According to r2SCAN meta-GGA, Ag5 Cu3 (space group R3m, rhombohedral) has a computed band gap E$_g$ of 0.0 eV.